DFT results

[perturbation theory (r2SCAN)] InSbSi2Te6 (space group No. 146), temperature: 600, bands: hse06, carriers: holes, doping: 19: electronic permittivity, as AMSET was given it = 13.3
[perturbation theory (r2SCAN)] SeSn3Te2 (space group No. 62), temperature: 900, bands: hse06, carriers: electrons, doping: 19: electronic permittivity, as AMSET was given it = 15.8
[perturbation theory (r2SCAN+U)] CsCuO (space group No. 63), temperature: 900, bands: hse06, carriers: electrons, doping: 19: electronic permittivity, as AMSET was given it = 3.5
[perturbation theory (r2SCAN)] ThZr6Ni7In3PbBi3 (space group R3), temperature: 900, bands: hse06, carriers: electrons, doping: 19: electronic permittivity, as AMSET was given it = 22.4